Calculated properties

Q: What does HSE06 on r2SCAN geometries give for an O atom (neighbours In at 2.13 Å (which has 4 O), In at 2.13 Å (5 O), Zn at 2.17 Å (4 O), In at 2.27 Å (5 O); 2.28 Å from the defect) at an O vacancy (charge +2; the missing O was bonded to 3 In and 1 Ga; nearest metals In at 2.4 Å, In at 2.6 Å, Ga at 2.7 Å, In at 3.0 Å and Zn at 3.6 Å) in low-density a-InGaZnO4 (ρ = 4.75 g/cm³) (remark: such values missed their lab check; a learned potential made the glass; the structure isn't a minimum in HSE06; includes a lasting rearrangement of the glass)?
A: The ¹⁷O C_Q is 2.79 MHz and the quadrupolar asymmetry is 0.73.